Task: estimate the r²SCAN0 result for CaCd2(O2)3 (Pbca).
Answer: energy of formation -1.12 eV per atom

Task: estimate the r²SCAN+D4 result for hexagonal Sb2Te (P-3m1).
Answer: energy of formation -0.06 eV per atom

Task: estimate the r²SCAN+U result for LiMnF3 (Pc).
Answer: energy of formation -3.01 eV per atom

Task: estimate the r2SCAN result for InNbO2F (P4mm).
Answer: energy of formation -2.18 eV per atom